First-principles data

compound	space group	theory	remark	E − E(I-42m ordering) [meV atom⁻¹]
kesterite Ag2CdSnSe4	-	PET-OMat-S (machine-learned potential)	-	-5.060
Ag3BiO4	Amm2	HISS+SOC	doubtful: it includes the strain energy of another functional's geometry	104.7